- InSb, Pd interstitial defect (Pd_i): DD-RSH-CAM nearest-neighbour Pd–Sb distance, charge state 0 2.75 Å